Computed values

Crystal & Symmetry & Method & Calculated smallest direct gap [eV] \\
\hline
Al$_2$BiSbO$_8$ & Immm, No. 71 & HSE06 & 2.297 \\
AlGaSSe$_2$ & R3m, No. 160 & r²SCAN+D3(BJ) & 2.093 \\